Simulation summary

GAM run on In3AlAs2Sb2 (P3m1) finished: V/N = 32.8 Å³ per atom